Calculated properties

Task: estimate the PBE result for gold (Fm-3m).
Answer: C44 26.23 GPa, ν (Hill average) 0.438, polycrystalline longitudinal elastic wave velocity vl 3.007 km s⁻¹, vt (polycrystal) 1.002 km s⁻¹ and elastic-constant Debye temperature TD 129.7 K
As measured, it has a C44 of 42 GPa (fcc), a Poisson's ratio of 0.42 (fcc, as drawn), a longitudinal speed of sound of 3.24 km/s (approximate), a transverse speed of sound of 1200 m/s (293 K, hard-drawn) and a Debye temperature of 175 K (from electrical resistivity).